Cs2HfI4Br2 (C2/m, #12) by r2SCAN+rVV10 → formation energy -1.6 eV per atom
Ti4CuAu (P4/mmm, #123) by r2SCAN meta-GGA → formation energy -0.2 eV per atom